Relaxed structures from a DFT study of these cases:
- a Si vacancy with added H near the interface of amorphous SiO2 on amorphous InGaZnO4
- a Si vacancy near the interface of amorphous SiO2 on amorphous InGaZnO4

They can include metastable forms and reference structures, such as a clean host or a free molecule. Learned potentials proposed many of the starting structures, and made any amorphous part.

A periodic cell (Ga20In20O150Si34Zn20, charge +2), relaxed in r2SCAN:
244
Lattice="11 0 0 0 11 0 0 0 26.3236" pbc="T T T"
Si 9.332 10.12 0.1
O 4.759 10.315 0.081
O 7.637 9.996 0.17
O 6.735 1.926 0.439
O 9.774 0.584 0.471
O 1.557 7.509 0.516
Zn 8.856 2.184 0.616
O 4.649 3.778 0.598
Zn 0.461 5.819 0.566
Ga 6.298 0.184 0.735
O 2.172 2.539 0.743
O 2.105 10.447 0.837
In 5.404 5.83 0.917
O 9.555 6.067 0.984
O 6.622 7.517 1.162
O 10.016 9.069 1.166
In 8.622 7.612 1.87
Ga 0.93 8.769 1.877
Zn 3.028 3.908 1.981
In 1.927 1.043 2.205
O 9.082 3.303 2.172
O 1.099 4.783 2.187
O 6.075 10.819 2.504
O 4.327 5.449 2.697
Zn 4.651 9.409 2.685
Ga 10.729 3.661 2.848
O 2.75 8.489 2.822
O 10.997 7.537 3.093
O 6.018 2.886 3.186
O 0.742 10.267 3.181
O 0.489 2.066 3.33
Zn 7.88 2.558 3.438
O 3.538 10.969 3.352
O 3.17 2.574 3.467
Zn 3.696 7.031 3.744
O 8.168 8.567 3.659
Ga 5.583 4.558 3.793
Zn 7.477 10.339 3.819
O 7.043 5.675 3.925
Zn 0.849 5.968 3.856
In 5.07 1.242 4.03
Ga 2.286 9.851 4.132
O 8.572 0.911 4.19
O 5.154 8.272 4.28
O 10.413 4.594 4.489
In 10.653 0.65 4.625
Zn 6.872 7.455 4.85
In 9.979 8.243 4.773
O 2.435 6.183 4.96
Ga 2.564 2.216 5.178
O 6.269 10.94 5.291
O 1.723 0.585 5.439
In 8.449 4.969 5.359
O 4.812 4.608 5.473
O 7.34 3.2 5.592
O 2.625 9.065 5.717
O 10.128 9.992 5.787
O 4.248 1.873 5.949
O 8.644 6.977 5.866
Zn 5.116 9.398 5.946
O 0.228 7.147 6.127
In 7.965 1.234 6.313
O 10.155 1.917 6.27
O 1.906 3.584 6.297
Zn 10.908 3.71 6.268
Ga 3.185 4.986 6.259
Ga 1.966 7.546 6.502
Ga 5.703 3.529 6.744
O 6.239 8.006 6.941
O 9.504 4.802 7.303
In 2.061 10.534 7.277
O 3.185 6.436 7.421
Ga 9.982 6.7 7.456
O 4.274 10.174 7.547
O 6.199 1.864 7.578
Ga 4.578 0.998 7.706
O 6.596 4.921 7.728
Zn 9.911 9.955 7.704
O 4.073 3.95 7.943
O 7.922 10.673 7.872
Zn 5.365 6.557 8.012
Ga 7.464 8.828 8.041
O 1.674 8.649 8.204
O 2.812 1.291 8.347
Zn 10.501 1.735 8.268
O 9.205 8.198 8.292
O 0.335 0.004 8.442
O 8.622 2.201 8.401
Ga 2.493 3.1 8.491
Ga 8.007 3.98 8.588
O 0.376 6.226 8.735
O 0.66 3.29 8.8
Ga 7.093 1.195 9.247
In 2.278 6.995 9.394
O 4.429 7.577 9.462
O 5.162 0.654 9.648
Ga 10.788 4.734 9.581
In 4.77 9.59 9.688
O 6.824 8.887 9.785
O 6.814 3.093 9.893
Zn 5.081 3.974 9.918
O 8.952 4.929 9.91
Zn 0.899 9.63 9.916
O 3.27 3.118 10.309
O 6.121 5.709 10.684
O 2.855 10.12 10.711
O 3.26 5.764 10.769
O 10.287 10.212 10.845
O 7.692 0.493 10.902
In 3.14 1.14 10.872
O 1.325 8.033 11.101
In 8.357 9.455 11.063
Ga 7.891 5.751 11.209
Ga 4.737 6.764 11.242
O 0.484 4.947 11.299
O 9.739 2.403 11.368
Zn 2.336 4.281 11.535
O 8.809 7.289 11.703
Ga 10.544 0.792 11.78
In 7.719 2.462 11.77
O 1.25 1.516 11.911
O 4.705 8.533 11.997
O 5.651 2.639 12.224
In 0.222 6.837 12.372
Zn 10.462 3.782 12.496
O 7.784 4.537 12.632
In 2.609 8.938 12.638
O 3.599 1.211 13.024
O 4.628 5.83 13.227
O 7.39 9.206 13.279
Si 5.092 1.686 13.446
O 2.194 6.89 13.438
Ga 5.559 9.467 13.364
O 9.828 10.915 13.363
O 5.944 0.287 13.487
O 2.495 4.194 13.469
In 5.991 4.306 13.644
O 10.315 5.427 13.632
Zn 8.543 7.715 13.632
O 10.403 8.295 13.714
O 1.322 10.132 13.753
In 1.847 2.046 13.916
Si 3.12 5.645 13.942
Zn 7.886 0.074 13.987
O 8.187 1.991 13.987
O 10.807 2.665 14.064
Si 10.795 9.817 14.136
O 4.081 9.255 14.472
O 5.228 2.7 14.694
Si 9.435 2.482 14.913
Si 9.736 5.348 15.127
O 8.486 6.494 15.129
O 9.015 3.958 15.478
O 3.396 5.66 15.539
O 7.01 5.756 15.544
O 10.321 9.969 15.696
O 6.207 6.711 15.814
O 2.16 2.067 15.883
Si 4.04 9.742 16.045
O 9.758 1.516 16.162
O 10.869 5.725 16.179
O 5.387 10.622 16.207
O 7.88 10.803 16.396
O 2.738 10.567 16.468
Si 9.505 10.994 16.64
Si 3.456 5.075 17.049
O 4.187 8.473 17.021
Si 2.444 1.064 17.084
O 4.454 3.818 17.074
Si 6.496 0.212 17.214
O 6.501 7.167 17.156
O 6.287 1.805 17.373
O 1.947 4.791 17.561
Si 0.484 5.494 17.654
O 3.751 1.479 17.973
Si 4.953 2.56 17.954
Si 5.027 7.487 17.958
O 1.203 0.993 18.111
O 4.17 6.144 18.057
O 9.89 10.774 18.174
O 0.636 6.987 18.257
O 10.474 4.589 18.527
O 6.451 10.521 18.672
Si 10.904 0.74 19.019
O 10.046 2.085 19.283
O 5.696 8.096 19.289
O 5.352 3.095 19.428
O 2.638 8.133 19.596
Si 1.194 7.39 19.709
Si 10.285 3.592 19.794
Si 5.856 9.634 19.887
O 4.334 9.997 20.308
O 0.327 0.047 20.399
O 3.103 3.97 20.413
O 0.19 8.41 20.459
O 1.388 6.038 20.554
O 0.625 3.546 20.679
Si 4.685 3.855 20.683
O 9.064 4.11 20.737
O 5.212 5.383 20.852
Si 3.337 8.858 20.882
Si 1.775 4.572 21.091
O 6.725 9.784 21.223
Si 0.609 9.744 21.301
O 2.174 9.601 21.712
O 4.077 7.701 21.751
O 4.953 3.033 22.042
Si 5.016 6.421 22.082
Si 8.807 3.967 22.33
O 6.498 6.945 22.406
O 7.523 3.039 22.593
O 1.938 4.714 22.683
O 10.796 9.855 22.665
O 6.043 0.832 22.845
Si 6.734 10.371 22.767
O 8.901 8.052 22.862
Si 6.085 2.428 23.021
O 10.16 3.422 23.021
O 8.544 5.416 23.079
O 8.309 10.618 23.09
Si 7.853 6.897 23.246
O 4.376 5.587 23.34
Si 9.427 9.502 23.403
O 6.066 9.36 23.812
Si 2.921 5.079 23.9
O 5.738 2.855 24.548
Si 10.578 3.444 24.593
O 2.351 6.375 24.707
O 0.748 2.359 24.838
O 2.972 3.725 24.806
O 7.564 6.955 24.851
O 9.723 9.485 24.983
O 2.834 9.114 25.083
O 3.002 0.944 25.155
O 10.916 4.938 25.178
O 9.139 3.183 25.338
Si 2.256 2.393 25.446
In 8.709 5.281 25.631
In 6.171 8.485 25.635
Si 2.751 7.596 25.699
Si 3.156 10.493 25.914
Si 5.944 3.227 26.108
O 4.304 7.295 26.172
O 6.871 4.574 26.299

A periodic cell (Ga20In20O150Si34Zn20, charge +2), relaxed in r2SCAN:
244
Lattice="11 0 0 0 11 0 0 0 26.3236" pbc="T T T"
Si 9.323 10.116 0.092
O 4.761 10.327 0.053
O 7.629 10.004 0.17
O 9.777 0.583 0.436
O 6.732 1.93 0.441
Zn 0.46 5.827 0.549
O 1.553 7.521 0.513
Zn 8.855 2.179 0.59
O 4.642 3.785 0.591
Ga 6.287 0.189 0.733
O 2.162 2.554 0.728
O 2.114 10.463 0.831
In 5.399 5.839 0.91
O 9.557 6.072 0.975
O 6.634 7.512 1.14
O 10.008 9.075 1.165
In 8.625 7.608 1.876
Ga 0.918 8.772 1.882
Zn 3.022 3.916 1.973
O 9.077 3.303 2.142
In 1.922 1.056 2.193
O 1.093 4.794 2.176
O 6.055 10.823 2.501
O 4.318 5.461 2.687
Zn 4.628 9.42 2.692
Ga 10.716 3.674 2.829
O 2.726 8.497 2.831
O 10.975 7.545 3.095
O 6.005 2.897 3.178
O 0.726 10.279 3.171
O 0.481 2.081 3.322
O 3.164 2.571 3.448
Zn 7.867 2.572 3.407
O 3.523 10.975 3.356
Zn 3.681 7.035 3.744
O 8.153 8.575 3.655
Ga 5.576 4.57 3.786
Zn 0.84 5.975 3.845
Zn 7.463 10.349 3.813
O 7.036 5.692 3.908
In 5.054 1.256 4.03
Ga 2.264 9.87 4.139
O 8.552 0.928 4.168
O 5.136 8.281 4.279
O 10.376 4.621 4.456
In 10.63 0.659 4.606
Zn 6.855 7.466 4.843
In 9.959 8.251 4.778
O 2.417 6.197 4.962
Ga 2.532 2.219 5.157
O 6.261 10.953 5.291
O 1.695 0.583 5.435
In 8.423 4.985 5.36
O 4.805 4.628 5.457
O 7.318 3.218 5.589
O 2.614 9.08 5.721
O 10.073 10.013 5.775
O 4.207 1.852 5.943
O 8.626 6.989 5.875
Zn 5.103 9.41 5.944
O 0.213 7.178 6.14
O 10.135 1.933 6.245
O 1.846 3.6 6.213
Zn 10.881 3.728 6.216
In 7.946 1.256 6.297
Ga 3.163 4.972 6.262
Ga 1.961 7.551 6.489
Ga 5.676 3.56 6.758
O 6.221 8.017 6.938
O 9.503 4.813 7.299
In 2.058 10.55 7.28
O 3.171 6.456 7.414
Ga 9.974 6.712 7.464
O 6.181 1.896 7.581
O 4.264 10.188 7.552
Ga 4.572 1.013 7.704
O 6.593 4.936 7.728
Zn 9.898 9.98 7.695
O 3.99 3.976 7.831
O 7.896 10.692 7.876
Zn 5.343 6.538 7.991
Ga 7.453 8.834 8.032
Zn 10.514 1.769 8.231
O 1.675 8.667 8.221
O 9.198 8.22 8.292
O 0.326 0.026 8.429
O 2.815 1.305 8.394
O 8.626 2.213 8.378
Ga 2.514 3.125 8.523
Ga 8.006 3.991 8.579
O 0.684 3.299 8.829
O 0.367 6.242 8.75
Ga 7.112 1.184 9.232
In 2.284 6.997 9.39
O 4.448 7.557 9.462
Ga 10.791 4.743 9.591
O 5.178 0.654 9.653
In 4.771 9.585 9.678
O 6.823 8.885 9.781
O 6.868 3.075 9.909
O 8.951 4.943 9.908
Zn 0.9 9.618 9.903
O 3.315 3.143 10.335
Zn 5.166 3.853 10.302
O 2.863 10.113 10.707
In 3.126 1.134 10.838
O 6.12 5.663 10.78
O 3.224 5.806 10.828
O 10.297 10.206 10.835
O 7.724 0.495 10.895
In 8.367 9.45 11.042
O 1.335 8.04 11.118
Ga 7.914 5.751 11.231
Ga 4.739 6.769 11.241
O 0.48 4.952 11.318
O 9.767 2.418 11.377
Zn 2.329 4.288 11.56
O 8.803 7.306 11.711
Ga 10.552 0.791 11.752
In 7.754 2.446 11.784
O 1.256 1.514 11.899
O 4.725 8.544 11.979
O 5.655 2.72 12.199
In 0.256 6.841 12.397
Zn 10.464 3.797 12.522
In 2.628 8.938 12.64
O 7.83 4.527 12.651
O 3.614 1.262 12.983
O 4.635 5.819 13.245
O 7.411 9.245 13.275
Ga 5.582 9.51 13.321
O 5.963 0.338 13.416
Si 5.1 1.731 13.413
O 9.865 10.946 13.36
O 2.489 4.185 13.496
O 2.207 6.89 13.475
O 10.275 5.464 13.638
Zn 8.577 7.764 13.633
In 6.049 4.353 13.691
O 10.438 8.329 13.71
O 1.363 10.165 13.762
In 1.839 1.99 13.914
Zn 7.904 0.082 13.993
O 8.21 1.995 13.988
Si 3.133 5.633 13.961
O 10.829 2.715 14.111
Si 10.831 9.85 14.133
O 4.118 9.268 14.44
O 5.272 2.72 14.675
Si 9.439 2.507 14.928
Si 9.685 5.373 15.125
O 8.46 6.564 15.152
O 6.872 6.06 15.401
O 8.961 3.982 15.468
O 3.429 5.642 15.556
O 10.359 10.009 15.693
O 2.228 1.788 15.854
Si 4.168 9.642 16.041
O 9.762 1.55 16.184
O 10.818 5.743 16.178
O 5.414 10.668 16.151
O 7.901 10.822 16.363
Si 9.521 0.016 16.636
O 6.729 5.63 16.617
O 2.845 10.319 16.64
O 4.604 8.318 16.851
Si 2.503 0.866 17.117
O 4.371 3.751 17.099
Si 3.435 5.052 17.063
Si 6.515 0.225 17.186
O 6.294 1.814 17.373
O 1.909 4.801 17.537
O 6.723 6.733 17.52
Si 0.451 5.514 17.646
O 3.783 1.377 17.996
Si 4.933 2.512 17.969
Si 5.188 7.337 17.975
O 1.242 0.849 18.124
O 4.163 6.112 18.073
O 0.614 7.006 18.24
O 9.872 10.771 18.174
O 10.447 4.609 18.524
O 6.471 10.499 18.627
Si 10.917 0.705 19.02
O 10.108 2.087 19.232
O 5.737 8.083 19.289
O 5.34 3.066 19.434
O 2.631 8.163 19.543
Si 1.199 7.404 19.684
Si 10.286 3.589 19.776
Si 5.876 9.63 19.858
O 4.351 9.996 20.262
O 0.278 0.04 20.431
O 3.096 3.949 20.414
O 1.428 6.047 20.51
O 0.197 8.403 20.462
O 0.615 3.573 20.673
Si 4.678 3.837 20.685
O 9.044 4.063 20.712
O 5.208 5.368 20.835
Si 3.343 8.867 20.834
Si 1.778 4.585 21.079
O 6.736 9.803 21.197
Si 0.614 9.733 21.311
O 4.074 7.698 21.697
O 2.192 9.615 21.677
O 4.947 3.026 22.049
Si 5.011 6.423 22.053
Si 8.799 3.957 22.311
O 6.492 6.948 22.374
O 7.518 3.032 22.593
O 1.928 4.745 22.669
O 10.828 9.815 22.693
Si 6.754 10.371 22.747
O 6.053 0.826 22.846
O 8.896 8.046 22.84
Si 6.083 2.421 23.025
O 10.157 3.425 23.003
O 8.537 5.415 23.034
O 8.334 10.616 23.058
Si 7.846 6.891 23.217
O 4.367 5.603 23.319
Si 9.432 9.486 23.395
O 6.097 9.351 23.79
Si 2.916 5.096 23.888
O 5.734 2.851 24.55
Si 10.572 3.455 24.576
O 2.35 6.387 24.706
O 0.744 2.373 24.822
O 2.967 3.738 24.787
O 7.554 6.941 24.822
O 9.695 9.458 24.98
O 2.996 0.957 25.14
O 2.828 9.126 25.075
O 10.907 4.95 25.16
O 9.133 3.193 25.321
Si 2.251 2.406 25.432
In 8.701 5.288 25.627
In 6.179 8.489 25.622
Si 2.748 7.61 25.696
Si 3.156 10.507 25.901
Si 5.94 3.231 26.109
O 4.303 7.311 26.169
O 6.866 4.577 26.297

A periodic cell (Ga20In20O150Si34Zn20, charge +2), relaxed in r2SCAN:
244
Lattice="11 0 0 0 11 0 0 0 26.3236" pbc="T T T"
Si 9.324 10.104 0.105
O 4.75 10.293 0.093
O 7.631 9.979 0.169
O 6.735 1.911 0.429
O 9.758 0.565 0.514
O 1.557 7.485 0.514
Zn 8.846 2.174 0.633
O 4.653 3.759 0.588
Zn 0.451 5.799 0.585
Ga 6.295 0.171 0.726
O 2.171 2.518 0.74
O 2.091 10.422 0.823
In 5.407 5.813 0.902
O 9.539 6.035 0.994
O 6.612 7.509 1.17
O 10.01 9.041 1.158
In 8.613 7.594 1.872
Ga 0.941 8.747 1.873
Zn 3.032 3.889 1.97
In 1.916 1.017 2.196
O 9.079 3.253 2.215
O 1.094 4.756 2.201
O 6.084 10.809 2.498
O 4.336 5.43 2.686
Zn 4.654 9.39 2.662
O 2.757 8.468 2.82
Ga 10.731 3.635 2.874
O 0.014 7.501 3.081
O 6.042 2.873 3.187
O 0.755 10.251 3.161
O 3.538 10.948 3.324
O 0.497 2.043 3.353
Zn 7.891 2.51 3.498
O 3.183 2.556 3.452
Zn 3.712 7.013 3.738
O 8.193 8.563 3.673
Ga 5.59 4.545 3.785
Zn 7.449 10.312 3.835
O 7.052 5.659 3.934
Zn 0.86 5.937 3.881
In 5.057 1.233 3.996
Ga 2.292 9.835 4.129
O 8.587 0.849 4.245
O 5.173 8.258 4.26
O 10.412 4.555 4.517
In 10.678 0.62 4.652
In 10.011 8.205 4.766
Zn 6.881 7.439 4.861
O 2.46 6.171 4.962
Ga 2.579 2.223 5.169
O 6.227 10.929 5.274
O 1.769 0.579 5.42
In 8.448 4.953 5.37
O 4.814 4.599 5.461
O 7.344 3.166 5.605
O 2.672 9.045 5.711
O 10.457 9.891 5.794
O 4.281 1.899 5.933
O 8.66 6.969 5.862
Zn 5.092 9.37 5.939
O 0.255 7.068 6.114
O 10.149 1.867 6.321
O 1.901 3.58 6.275
Zn 10.905 3.669 6.314
Ga 3.195 4.974 6.276
In 7.949 1.215 6.355
Ga 1.98 7.531 6.495
Ga 5.683 3.506 6.732
O 6.245 7.977 6.913
O 9.485 4.783 7.31
In 2.036 10.508 7.255
O 3.219 6.444 7.422
Ga 10.02 6.661 7.465
O 6.179 1.835 7.612
O 4.295 10.157 7.559
Ga 4.549 0.982 7.671
O 6.571 4.916 7.705
Zn 9.972 9.88 7.666
O 8.071 10.554 7.658
O 4.037 3.935 7.923
Zn 5.356 6.582 8.025
Ga 7.509 8.796 7.981
O 1.665 8.63 8.198
O 2.794 1.264 8.274
Zn 10.429 1.679 8.329
O 9.237 8.134 8.307
O 8.563 2.215 8.447
Ga 2.466 3.053 8.492
O 0.338 10.982 8.47
Ga 7.988 4.026 8.598
O 0.427 6.162 8.715
O 0.623 3.247 8.766
Ga 6.949 1.367 9.353
In 2.304 6.97 9.402
O 4.417 7.61 9.485
Ga 10.797 4.698 9.59
O 5.111 0.684 9.694
O 6.857 8.973 9.713
In 4.79 9.607 9.709
O 6.741 3.204 9.924
Zn 4.991 4.126 9.884
O 8.968 4.923 9.927
Zn 0.922 9.625 9.934
O 3.236 3.074 10.285
O 6.202 5.84 10.625
O 3.416 5.652 10.661
O 2.861 10.117 10.739
O 7.709 0.583 10.876
O 10.32 10.252 10.856
In 3.191 1.133 10.953
In 8.385 9.485 11.024
O 1.331 8.008 11.082
Ga 7.934 5.808 11.228
O 0.524 4.959 11.279
Ga 4.783 6.781 11.274
O 9.807 2.441 11.375
Zn 2.362 4.286 11.514
O 8.884 7.305 11.728
Ga 10.604 0.819 11.817
In 7.777 2.553 11.787
O 1.299 1.544 11.95
O 4.741 8.524 12.044
O 5.716 2.584 12.282
In 0.114 6.885 12.353
Zn 10.576 3.786 12.53
O 7.768 4.569 12.621
In 2.629 8.928 12.671
O 7.508 9.336 13.021
O 3.638 1.216 13.084
O 4.644 5.798 13.192
O 2.511 4.183 13.441
O 2.212 6.872 13.371
O 9.867 10.978 13.374
Si 5.144 1.659 13.513
Ga 5.61 9.373 13.481
O 5.952 0.236 13.614
O 10.397 5.385 13.621
In 6.029 4.304 13.695
O 10.341 8.337 13.706
O 1.308 10.116 13.748
Zn 8.42 7.812 13.784
Zn 7.915 0.131 13.877
Si 3.129 5.64 13.912
O 8.207 2.038 13.963
In 1.893 2.075 13.962
O 10.829 2.632 14.064
Si 10.781 9.836 14.146
O 3.99 9.336 14.467
O 5.256 2.707 14.739
O 6.5 8.066 14.781
Si 9.448 2.508 14.922
O 8.449 6.432 15.004
Si 9.686 5.414 15.093
O 9.049 3.972 15.474
O 3.405 5.656 15.503
O 6.054 7.109 15.576
O 10.288 9.982 15.697
O 2.143 2.167 15.934
Si 3.947 9.793 16.048
O 9.736 1.52 16.16
O 10.846 5.746 16.16
O 5.317 10.623 16.265
O 7.844 10.814 16.405
O 2.659 10.652 16.451
Si 9.464 0.002 16.642
O 6.422 7.412 16.918
Si 3.457 5.094 17.026
O 4.027 8.519 17.031
Si 2.405 1.132 17.117
O 4.425 3.817 17.072
Si 6.465 0.218 17.221
O 6.257 1.814 17.369
O 1.948 4.854 17.55
Si 0.458 5.512 17.623
Si 4.996 7.551 17.864
O 3.722 1.501 18.008
Si 4.934 2.572 17.958
O 4.228 6.161 17.991
O 1.161 1.062 18.136
O 9.868 10.787 18.174
O 0.587 6.992 18.27
O 10.482 4.575 18.512
O 6.452 10.56 18.696
Si 10.864 0.759 19.03
O 5.697 8.112 19.204
O 9.99 2.09 19.314
O 5.35 3.112 19.426
O 2.613 8.101 19.607
Si 1.158 7.38 19.717
Si 10.276 3.602 19.788
Si 5.845 9.625 19.864
O 4.32 9.975 20.286
O 0.304 0.051 20.4
O 3.098 3.996 20.404
O 0.169 8.414 20.47
O 1.341 6.033 20.577
O 0.62 3.528 20.671
Si 4.678 3.867 20.676
O 9.074 4.148 20.747
O 5.218 5.389 20.855
Si 3.323 8.845 20.872
Si 1.759 4.567 21.086
O 6.7 9.742 21.218
Si 0.599 9.749 21.297
O 2.167 9.603 21.701
O 4.078 7.703 21.752
O 4.941 3.038 22.035
Si 5.012 6.422 22.084
Si 8.805 3.97 22.331
O 6.494 6.941 22.426
O 7.517 3.041 22.581
O 1.931 4.688 22.682
O 10.796 9.86 22.67
Si 6.721 10.357 22.748
O 6.04 0.826 22.806
O 8.905 8.044 22.874
Si 6.079 2.42 22.998
O 10.149 3.412 23.031
O 8.539 5.407 23.112
O 8.297 10.605 23.069
O 4.368 5.58 23.338
Si 7.851 6.896 23.258
Si 9.424 9.504 23.397
O 6.053 9.371 23.819
Si 2.917 5.059 23.892
O 5.737 2.83 24.535
Si 10.578 3.423 24.599
O 2.342 6.35 24.706
O 0.748 2.338 24.838
O 2.972 3.706 24.803
O 7.566 6.96 24.865
O 9.72 9.505 24.979
O 2.834 9.09 25.077
O 3.003 0.924 25.153
O 10.913 4.918 25.189
Si 2.258 2.373 25.442
O 9.145 3.159 25.358
In 8.711 5.269 25.616
In 6.163 8.475 25.63
Si 2.748 7.572 25.692
Si 3.151 10.47 25.908
Si 5.945 3.21 26.091
O 4.303 7.275 26.165
O 6.871 4.558 26.279

A periodic cell (Ga20In20O150Si34Zn20, charge +2), relaxed in r2SCAN:
244
Lattice="11 0 0 0 11 0 0 0 26.3236" pbc="T T T"
O 4.72 10.333 0.036
Si 9.275 10.112 0.077
O 7.581 10.002 0.152
O 9.725 0.581 0.422
O 6.692 1.933 0.421
Zn 0.421 5.827 0.527
O 1.516 7.525 0.504
Zn 8.812 2.183 0.581
O 4.6 3.785 0.564
Ga 6.247 0.193 0.714
O 2.122 2.553 0.703
O 2.078 10.462 0.818
In 5.36 5.839 0.884
O 9.516 6.067 0.953
O 6.593 7.513 1.121
O 9.966 9.075 1.15
Zn 2.994 3.912 1.949
In 8.584 7.602 1.86
Ga 0.892 8.769 1.875
O 9.045 3.297 2.134
O 1.069 4.794 2.15
In 1.908 1.054 2.178
O 6.036 10.822 2.484
O 4.292 5.461 2.667
Zn 4.613 9.411 2.686
Ga 10.694 3.671 2.806
O 2.708 8.493 2.825
O 5.983 2.9 3.149
O 10.955 7.538 3.079
O 0.709 10.267 3.167
O 0.45 2.071 3.291
O 3.508 10.965 3.343
O 3.142 2.553 3.414
Zn 7.845 2.591 3.429
O 8.132 8.577 3.637
Zn 3.668 7.032 3.737
Ga 5.555 4.574 3.763
Zn 0.832 5.97 3.828
Zn 7.455 10.351 3.787
O 7.015 5.697 3.889
In 5.04 1.254 4.004
Ga 2.252 9.865 4.136
O 8.541 0.929 4.151
O 5.124 8.279 4.274
O 10.353 4.626 4.421
In 10.625 0.649 4.589
Zn 6.846 7.467 4.845
In 9.946 8.251 4.762
O 2.4 6.208 4.957
Ga 2.526 2.214 5.138
In 8.403 4.992 5.342
O 6.259 10.947 5.264
O 1.685 0.575 5.421
O 4.786 4.619 5.432
O 7.32 3.2 5.544
O 2.605 9.082 5.725
O 10.021 10.021 5.752
O 4.202 1.838 5.918
O 8.617 6.995 5.851
Zn 5.104 9.403 5.941
O 1.819 3.616 6.119
O 0.208 7.214 6.141
O 10.137 1.928 6.233
Zn 10.877 3.735 6.177
In 7.938 1.239 6.277
Ga 3.143 4.963 6.253
Ga 1.963 7.545 6.49
Ga 5.657 3.552 6.736
O 6.227 8.009 6.928
O 9.512 4.811 7.238
In 2.076 10.551 7.282
O 3.173 6.454 7.409
Ga 9.989 6.697 7.461
O 4.283 10.183 7.547
O 6.181 1.888 7.553
Ga 4.574 1.009 7.701
O 6.606 4.926 7.67
Zn 9.9 9.97 7.677
O 3.96 3.961 7.78
O 7.893 10.691 7.856
Zn 5.358 6.524 7.999
Ga 7.459 8.826 8.027
Zn 10.536 1.774 8.222
O 8.649 2.21 8.329
O 9.208 8.211 8.273
O 1.698 8.679 8.254
O 0.324 0.023 8.4
O 2.828 1.297 8.385
Ga 8.018 3.987 8.533
Ga 2.557 3.108 8.59
O 0.409 6.221 8.72
O 0.718 3.292 8.829
Ga 7.117 1.166 9.205
In 2.314 6.99 9.408
O 4.471 7.547 9.466
Ga 10.839 4.741 9.604
O 5.189 0.651 9.654
In 4.792 9.575 9.696
O 8.994 4.963 9.812
O 6.845 8.893 9.77
O 6.911 3.054 9.86
Zn 0.905 9.597 9.91
O 3.363 3.14 10.363
Zn 5.248 3.836 10.473
O 6.172 5.671 10.726
O 2.889 10.124 10.734
O 10.328 10.225 10.819
O 7.734 0.466 10.857
In 3.215 1.137 10.936
O 3.268 5.817 10.858
Ga 7.968 5.757 11.144
O 1.327 8.018 11.129
In 8.4 9.429 11.056
O 9.84 2.382 11.339
O 0.485 4.955 11.342
Ga 4.803 6.766 11.268
Zn 2.34 4.305 11.561
In 7.814 2.407 11.745
O 8.776 7.322 11.673
Ga 10.633 0.781 11.796
O 1.345 1.457 11.96
O 4.774 8.58 11.961
O 5.765 2.803 12.178
Zn 10.336 3.849 12.523
O 8.022 4.461 12.493
In 0.299 6.826 12.494
In 2.657 8.92 12.632
O 3.712 1.456 13.063
O 4.809 5.837 13.24
O 7.407 9.278 13.262
Ga 5.591 9.62 13.295
Si 5.222 1.92 13.447
O 2.322 6.886 13.447
O 9.892 10.905 13.352
O 6 0.451 13.453
O 2.595 4.221 13.485
Zn 8.431 7.662 13.627
O 10.325 5.449 13.723
O 10.314 8.262 13.723
O 1.331 9.998 13.801
O 8.289 1.973 13.935
In 1.9 2.134 13.935
In 6.468 4.608 13.912
Si 3.291 5.65 13.925
Zn 7.936 0.081 13.986
O 10.869 2.713 14.059
Si 10.785 9.762 14.145
O 4.117 9.348 14.396
O 5.495 2.944 14.671
O 7.969 6.158 14.761
Si 9.505 2.473 14.899
Si 9.421 5.407 15.066
O 8.97 3.903 15.464
O 3.542 5.68 15.523
O 10.266 9.933 15.696
O 2.228 1.825 15.873
Si 4.134 9.688 16.003
O 9.836 1.499 16.139
O 5.376 10.709 16.148
O 10.321 5.999 16.265
O 7.861 10.899 16.376
Si 9.494 -0.001 16.628
O 2.806 10.339 16.618
O 4.557 8.343 16.795
Si 3.283 5.104 17.009
Si 2.466 0.877 17.121
Si 6.464 0.284 17.184
O 4.171 3.776 17.171
O 1.682 4.94 17.235
O 6.206 1.87 17.365
O 6.291 6.322 17.396
O 7.654 6.868 17.408
O 7.745 8.085 17.395
Si 0.233 5.633 17.552
Si 5.01 7.338 17.949
O 3.736 1.367 18.028
Si 4.84 2.547 17.98
O 1.198 0.848 18.116
O 3.898 6.188 18.085
O 0.509 7.073 18.232
O 9.831 10.772 18.174
O 10.368 4.657 18.506
O 6.418 10.54 18.621
Si 10.868 0.724 19.007
O 10.066 2.115 19.191
O 5.657 8.09 19.221
O 5.288 3.093 19.436
O 2.554 8.21 19.529
Si 10.226 3.619 19.739
Si 1.128 7.439 19.666
Si 5.812 9.639 19.821
O 4.293 10.011 20.235
O 0.22 0.076 20.43
O 3.032 3.97 20.393
O 1.377 6.077 20.479
O 0.137 8.432 20.47
O 0.549 3.609 20.647
Si 4.613 3.864 20.675
O 8.982 4.071 20.689
O 5.136 5.398 20.815
Si 3.278 8.897 20.821
Si 1.714 4.615 21.053
O 6.671 9.775 21.168
Si 0.557 9.767 21.306
O 4.016 7.726 21.677
O 2.137 9.651 21.673
O 4.884 3.057 22.042
Si 4.949 6.449 22.037
Si 8.743 3.958 22.287
O 6.437 6.959 22.357
O 7.461 3.034 22.571
O 1.868 4.772 22.645
O 10.77 9.842 22.689
Si 6.689 10.368 22.712
O 5.991 0.829 22.785
O 8.847 8.05 22.817
Si 6.024 2.422 22.995
O 10.098 3.426 22.983
O 8.481 5.417 23.014
O 8.268 10.614 23.029
Si 7.794 6.896 23.195
O 4.307 5.627 23.302
Si 9.373 9.493 23.376
O 6.031 9.363 23.77
Si 2.858 5.105 23.867
O 5.685 2.83 24.529
Si 10.523 3.454 24.553
O 2.295 6.387 24.7
O 0.697 2.374 24.798
O 2.917 3.74 24.755
O 7.507 6.948 24.801
O 9.634 9.459 24.961
O 2.949 0.957 25.118
O 10.859 4.951 25.135
O 2.785 9.127 25.059
O 9.09 3.191 25.309
Si 2.205 2.407 25.407
In 8.658 5.292 25.599
In 6.134 8.495 25.601
Si 2.706 7.613 25.683
Si 3.115 10.51 25.883
Si 5.897 3.228 26.082
O 4.262 7.312 26.147
O 6.821 4.577 26.26
